Simulation summary

compound & system & theory & Ga-Si internuclear distance across the new bond in the optimized product structure [Å] & C-Si internuclear distance across the new bond in the optimized product structure [Å] \\
\hline
otherwise H-covered Si(111) & reaction Ga(CH3)3(g) → Ga(CH3)2* + CH3* (dissociative adsorption) at two neighbouring top atoms (bare Si and bare Si), 1.15 nm² cell & r2SCAN+rVV10 & 2.41 & 1.89 \\